| Crystal | System | Theory | Remark | Result |
|---|---|---|---|---|
| OH-terminated α-cristobalite SiO2(101) with 4.9 single Si-OH groups per nm² | band of the O-H stretch of hydrogen-bonded OH bonded to Si (one mode per cell) at the reacting site after the step O-H* + InMe3 → O-InMe2* + CH4, 1.6 nm² cell | r2SCAN+rVV10 | not checked against measurements; the product may have lower forms | IR intensity per cell with the field normal to the surface 6.5 km/mol |
| the reaction CH2CO* → CH2* + CO* on Ru(10-15) | - | harmonic transition-state theory on r2SCAN+rVV10//rev-vdW-DF2 | the same calculation in rev-vdW-DF2 missed its lab check on barriers; the saddle is mainly another motion than the bond's breaking | log10 of the rate constant of the forward reaction in s⁻¹ at 200 °C 5.1; log10 of the rate constant of the forward reaction in s⁻¹ at 300 °C 6.7; log10 of the rate constant of the forward reaction in s⁻¹ at 400 °C 7.8; log10 of the reverse rate constant in s⁻¹ at 300 °C, per site at unit coverages -0.3; log10 of the reactive sticking coefficient at 300 °C 0.0 |